At the vdW-DF-cx level, Tl2Te3 (C2/c) shows a density of 8.17 g/cm³ and an energy above competing phases of -4 meV/atom. Experimentally, Tl2Te3 (monoclinic, Cc) has a density of 7.988 g/cm³ (X-ray density, X-ray diffraction).

According to DFT (r2SCAN), rock-salt VN (No. 225) has a density of 6.05 g/cm³, an energy above competing phases of 132 meV/atom, a cohesive energy of 5.95 eV/atom and a states at Fermi level of 0.80 per eV per atom. Measurements on it find a density of 6.13 g/cm³ (298 K) and a cohesive energy of 6.24 eV per atom (cubic, atomization enthalpy at 298 K, thermochemical cycle).

At the DFT (r2SCAN) level, monoclinic CaBi4O9 (No. 13) shows a density of 8.23 g/cm³, an energy above competing phases of 26 meV/atom and a cohesive energy of 4.04 eV/atom.

At the DFT (r2SCAN) level, Li2HgSiTe4 (I-42m) shows a density of 5.11 g/cm³, an energy above competing phases of 5 meV/atom and a cohesive energy of 2.71 eV/atom.